Calculated properties

r2SCAN meta-GGA gives ScHf5Rh6 (space group Cmmm, #65) a spectral extent of optical hyperbolicity of 0.00 eV and an average interband ε₂ between 800 and 2500 nm of 14.
r2SCAN meta-GGA gives LaRhPdSnSb (space group P4/nmm, #129) a spectral extent of optical hyperbolicity of 0.00 eV and an average interband ε₂ between 800 and 2500 nm of 25.
r2SCAN meta-GGA gives La2Au4SnBi (space group P-3m1, #164) a spectral extent of optical hyperbolicity of 0.00 eV and an average interband ε₂ between 800 and 2500 nm of 38.
r2SCAN meta-GGA gives CaAuGa5 (space group P4/mmm, #123) a spectral extent of optical hyperbolicity of 0.00 eV and an average interband ε₂ between 800 and 2500 nm of 46.
r2SCAN meta-GGA gives Hf3CPN (space group P-3m1, #164) a spectral extent of optical hyperbolicity of 0.00 eV and an average interband ε₂ between 800 and 2500 nm of 40.
r2SCAN meta-GGA gives MgAg2Ga4 (space group Imm2, #44) a spectral extent of optical hyperbolicity of 0.00 eV and an average interband ε₂ between 800 and 2500 nm of 44.
r2SCAN meta-GGA predicts that CaAg5Ga7 (space group Imm2, #44) has a spectral extent of optical hyperbolicity of 0.00 eV and an average interband ε₂ between 800 and 2500 nm of 75.
r2SCAN meta-GGA predicts that Mg2IrAu (space group P4/mmm, #123) has a spectral extent of optical hyperbolicity of 0.00 eV and an average interband ε₂ between 800 and 2500 nm of 32.
r2SCAN meta-GGA predicts that Pd3BiSb (space group C2/m, #12) has a spectral extent of optical hyperbolicity of 0.00 eV and an average interband ε₂ between 800 and 2500 nm of 45.
r2SCAN meta-GGA gives Ca2Pt5Ge3 (space group Ibam, #72) a spectral extent of optical hyperbolicity of 0.00 eV and an average interband ε₂ between 800 and 2500 nm of 41.
r2SCAN meta-GGA gives Mg5AgGa4 (space group P4/mmm, #123) a spectral extent of optical hyperbolicity of 0.00 eV and an average interband ε₂ between 800 and 2500 nm of 41.
r2SCAN meta-GGA gives Mg2Pd5As2 (space group P4/mmm, #123) a spectral extent of optical hyperbolicity of 0.00 eV and an average interband ε₂ between 800 and 2500 nm of 39.
r2SCAN meta-GGA predicts that CaPt2GaGe (space group P4/nmm, #129) has a spectral extent of optical hyperbolicity of 0.00 eV and an average interband ε₂ between 800 and 2500 nm of 47.
r2SCAN meta-GGA gives FeRhCu2 (space group I-4m2) a spectral extent of optical hyperbolicity of 0.00 eV and an average interband ε₂ between 800 and 2500 nm of 30.
r2SCAN meta-GGA predicts that SrAgF6 (space group R-3m) has a spectral extent of optical hyperbolicity of 0.22 eV and an average interband ε₂ between 800 and 2500 nm of 0.74.
r2SCAN meta-GGA predicts that Ti4TaAl5 (space group P4/mmm, #123) has a spectral extent of optical hyperbolicity of 0.00 eV and an average interband ε₂ between 800 and 2500 nm of 30.
r2SCAN meta-GGA predicts that WPd7 (space group I4/mmm, #139) has a spectral extent of optical hyperbolicity of 0.00 eV and an average interband ε₂ between 800 and 2500 nm of 66.
r2SCAN+rVV10 gives La6BiAs2Se3 (space group C2/m, #12) a spectral extent of optical hyperbolicity of 0.00 eV and an average interband ε₂ between 800 and 2500 nm of 2.9.
r2SCAN+rVV10 predicts that Ba2PtBi6 (space group P-3m1, #164) has a spectral extent of optical hyperbolicity of 0.00 eV and an average interband ε₂ between 800 and 2500 nm of 47.
r2SCAN+rVV10 gives In2Sn2Bi3 (space group Cmmm) a spectral extent of optical hyperbolicity of 0.00 eV and an average interband ε₂ between 800 and 2500 nm of 67.
r2SCAN meta-GGA gives SrYPd10 (space group Pmmm, #47) a spectral extent of optical hyperbolicity of 0.00 eV and an average interband ε₂ between 800 and 2500 nm of 38.
r2SCAN meta-GGA gives TiNb6Mo2 (space group C2/m, #12) a spectral extent of optical hyperbolicity of 0.00 eV and an average interband ε₂ between 800 and 2500 nm of 51.
r2SCAN meta-GGA gives Hf4Ni3As8 (space group P-4m2) a spectral extent of optical hyperbolicity of 0.00 eV and an average interband ε₂ between 800 and 2500 nm of 43.
r2SCAN meta-GGA gives Y2MgCoC (space group P4/mmm, #123) a spectral extent of optical hyperbolicity of 0.00 eV and an average interband ε₂ between 800 and 2500 nm of 27.
r2SCAN meta-GGA predicts that SrCa4Au5 (space group P4/mmm, #123) has a spectral extent of optical hyperbolicity of 0.00 eV and an average interband ε₂ between 800 and 2500 nm of 4.6.
r2SCAN meta-GGA gives CaCu3Ga4 (space group P4/mmm, #123) a spectral extent of optical hyperbolicity of 0.00 eV and an average interband ε₂ between 800 and 2500 nm of 41.
r2SCAN meta-GGA predicts that SrIrSi (space group Cmce, #64) has a spectral extent of optical hyperbolicity of 0.05 eV and an average interband ε₂ between 800 and 2500 nm of 22.
r2SCAN meta-GGA gives SrCa2YS4 (space group P2/m, #10) a spectral extent of optical hyperbolicity of 0.00 eV and an average interband ε₂ between 800 and 2500 nm of 0.64.
r2SCAN meta-GGA gives Sc2CAs (space group P63/mmc) a spectral extent of optical hyperbolicity of 0.72 eV and an average interband ε₂ between 800 and 2500 nm of 8.6.
r2SCAN+rVV10 predicts that LaSnSb2 (space group P4/mmm, #123) has a spectral extent of optical hyperbolicity of 0.00 eV and an average interband ε₂ between 800 and 2500 nm of 42.
r2SCAN meta-GGA predicts that TaNb4W4 (space group I4/mmm, #139) has a spectral extent of optical hyperbolicity of 0.00 eV and an average interband ε₂ between 800 and 2500 nm of 39.
r2SCAN meta-GGA gives BaZnAl (space group P-6m2, #187) a spectral extent of optical hyperbolicity of 0.03 eV and an average interband ε₂ between 800 and 2500 nm of 27.